| compound | system | theory | remark | log10 k_fwd (s⁻¹) at 200 °C | log10 k_fwd (s⁻¹) at 300 °C | log10 k_fwd (s⁻¹) at 400 °C |
|---|---|---|---|---|---|---|
| the reaction Si2Cl6* → SiCl2SiCl3* + Cl* on Si-terminated NbSi2(10-12) precovered with 7.8 Cl per nm² | 1.53 nm² cell | harmonic transition-state theory on r2SCAN+rVV10//rev-vdW-DF2 | the same calculation in rev-vdW-DF2 missed its lab check on clean surfaces' barriers; the surface itself rearranges; the layer rearranges into a lower form than its reference; counts from the reactant's rearranged layer; only an estimate, as no saddle converged; may be too fast, as any rise to the separated fragments isn't counted | -15.7 | -10.9 | -7.6 |